Calculated properties

According to r²SCAN, substitutional Cu on Ni sites at the (011) twin boundary of MnP-type NiSi (X_Ni substitutional at the GB, distance to GB plane 3.1 Å, one X atom per 0.66 nm²) (remark: not checked against measurements) has an E_seg vs. substitutional solute in bulk NiSi (E_seg < 0: segregation favored) of 0.00 eV.